{"formula": "Cs2AgBiBr6 double perovskite", "case": "-1.5% axial strain in the [111] direction", "xc": "GLLB-SC", "remark": "doubtful", "m_e* [m0]": 0.30}